Calculated properties

When TaV₂W₂Si₁₀ [I4/mmm] is calculated with r2SCAN, from the Fermi surface, the mean plasma frequency is 3.47 eV. When Cu2MgSiSe4 [Pmn21] is calculated with strained cells' levels (r2SCAN, without spin-orbit coupling), the electrons' deformation potential is 5.8 eV. We ran DFT-r2SCAN on BaPt [P6₃/mmc] and found that its shear modulus is 19 GPa and its Young's modulus is 51 GPa. Experimentally, RhAs2 (P21/c) has a density of 8.09 g/cm³ (CoSb2 type, pycnometry). We ran DFT-r2SCAN on RhAs₂ [P2₁/c] and found that its density is 8.01 g/cm³, its energy above competing phases is -64 meV/atom and its cohesive energy is 4.29 eV/atom. We ran derived from AMSET without the carriers' screening of phonons (r2SCAN's bands fitted to HSE06's, with spin-orbit coupling), and from the phonons' Boltzmann equation (r2SCAN) on NbCoSn [F-43m] and found that its peak figure of merit with electrons at 600 K for the lattice scaled from 300 K is 0.237. We ran DFT-r2SCAN on YWC₂ [Pnma] and found that its ratio of the second-greatest to the greatest of the three principal plasma energies is 0.88, its share of sunlight that a flat surface absorbs is 50 %, its transmittance of daylight through a film 10 nm thick is 27 %, its plasmonic quality −ε1/ε2 at 633 nm is 0.00, its reflectance at 633 nm is 48 % and its contrast of the reflectance between polarisations at 633 nm is 6 points. We ran rev-vdW-DF2 on In2SnSe4 [Cccm] and found that its energy of formation is -0.45 eV per atom. In experiments on CaAl2O4 (P21/c), the density is 2.98 g/cm³. We ran r2SCAN+rVV10 on CaAl2O4 [P21/m] and found that its density is 3.66 g/cm³, its energy above competing phases is -16 meV/atom and its cohesive energy is 6.40 eV/atom.